First-principles data

r2SCAN molecular dynamics run on amorphous HfO2 with 6.7 OH per nm², then modified (added HCl: 0.8 per nm²), recoil ejection of HfCl from the surface, kick along the outward normal to the group HfCl as a whole, which has 6 Hf-O bonds to the surface and whose Hf lies 3.26 Å below the highest atom, 1.19 nm² cell at 0 K, one trajectory after a recoil of 20.41 eV, the departing fragment being the kicked atoms with any ligands that hung on them, less any that have broken away (remark: may be off, as the trajectory didn't conserve energy well; a learned potential made the glass) finished: KE_⊥ of the departing fragment at 328.33 fs = 1.10 eV